Calculated properties

crystal, space group, theory, result
BaCuIn2Sn, I4mm, r2SCAN, states at the Fermi level per eV per atom of its element (Ba 5d) 0.34; states at the Fermi level per eV per atom of its element (Cu 3d) 0.091; states at the Fermi level per eV per atom of its element (In 5s) 0.092; states at the Fermi level per eV per atom of its element (In 5p) 0.29; states at the Fermi level per eV per atom of its element (Sn 5s) 0.012; states at the Fermi level per eV per atom of its element (Sn 5p) 0.42
La2Ir4GeAs3, P-4m2, r2SCAN, states at the Fermi level per eV per atom of its element (As 4p) 0.28
Ag6In3Al, P2_1/m, r2SCAN, states at the Fermi level per eV per atom of its element (Ag 4d) 0.055; states at the Fermi level per eV per atom of its element (In 5s) 0.15; states at the Fermi level per eV per atom of its element (In 5p) 0.34; states at the Fermi level per eV per atom of its element (Al 3p) 0.42
Mn2Sb3Te, Pm, r2SCAN, states at the Fermi level per eV per atom of its element (Mn 3d) 0.34; states at the Fermi level per eV per atom of its element (Sb 5s) 0.042; states at the Fermi level per eV per atom of its element (Sb 5p) 0.37; states at the Fermi level per eV per atom of its element (Te 5s) 0.018; states at the Fermi level per eV per atom of its element (Te 5p) 0.28
LiCo6P4, P-6m2, r2SCAN, states at the Fermi level per eV per atom of its element (Co 3d) 0.48; states at the Fermi level per eV per atom of its element (P 3p) 0.14
MnNi6Al, P4/mmm, r2SCAN, states at the Fermi level per eV per atom of its element (Mn 3d) 0.25; states at the Fermi level per eV per atom of its element (Ni 3d) 0.48; states at the Fermi level per eV per atom of its element (Al 3p) 0.17
TiPd9Te2, P4/mmm, r2SCAN, states at the Fermi level per eV per atom of its element (Ti 3d) 0.79; states at the Fermi level per eV per atom of its element (Pd 4d) 0.51; states at the Fermi level per eV per atom of its element (Te 5s) 0.052; states at the Fermi level per eV per atom of its element (Te 5p) 0.93
La2Fe2Ga2C, C2/m, r2SCAN, states at the Fermi level per eV per atom of its element (La 5d) 0.18; states at the Fermi level per eV per atom of its element (La 4f) 0.030; states at the Fermi level per eV per atom of its element (Fe 3d) 0.41; states at the Fermi level per eV per atom of its element (Ga 4s) 0.007; states at the Fermi level per eV per atom of its element (Ga 4p) 0.18; states at the Fermi level per eV per atom of its element (C 2p) 0.035